Simulation summary

tetragonal La5Zn2Te (I4/mcm, #140) by r2SCAN => saturation magnetisation μ_0M_s 0.010 T, spin polarization at the Fermi level -9 %
BaCaAuBi (F-43m) by r2SCAN+rVV10 => average QTAIM charge of Ba 1.23 e, average QTAIM charge of Ca 1.42 e, average QTAIM charge of Au -1.12 e, average QTAIM charge of Bi -1.52 e
orthorhombic La2Nd2O4Se3 (Amm2, #38) by r2SCAN shifted to the HSE06 gap (remark: 4f levels left out) => calculated absorption onset relative to the band gap 0.13 eV, direct absorption onset at α = 10 μm⁻¹ 2.40 eV, α_dir(589 nm) 0.00 per μm, photovoltaic efficiency limit of a 0.5 μm film from direct optical transitions 15.6 %
hexagonal La12Cr5C15 (P-62m, #189) by r2SCAN (remark: metallic, and in good metals electrons carry most of the heat) => Pugh's ratio B/G 1.98, longitudinal sound velocity 5.23 km s⁻¹, transverse wave speed cT 2.87 km s⁻¹, average sound velocity 3.20 km s⁻¹, Debye temperature (ΘD) 365 K, glass limit of κ_lat 0.90 W/m-K
tetragonal NbNi5Zn2 (I4/mmm, #139) by r2SCAN => shear modulus 90.2 GPa, modulus of elasticity in tension 235 GPa, Poisson's ratio 0.30, ρ 9.08 g/cc, bulk modulus 195 GPa, AU 0.83
orthorhombic LaCuGe2 (Cmcm, #63) by r2SCAN => C44 62.4 GPa, C55 54.2 GPa, C66 60.3 GPa
tetragonal Y4Ag3Au (P4/mmm, #123) by r2SCAN (remark: metallic, and in good metals electrons carry most of the heat) => Pugh's ratio B/G 2.46, longitudinal sound velocity 3.94 km s⁻¹, transverse wave speed cT 2.02 km s⁻¹, average sound velocity 2.27 km s⁻¹, Debye temperature (ΘD) 235 K, glass limit of κ_lat 0.54 W/m-K
monoclinic Y3Zn4In2 (C2/m, #12) by r2SCAN => saturation magnetisation μ_0M_s 0.033 T, spin polarization at the Fermi level 14 %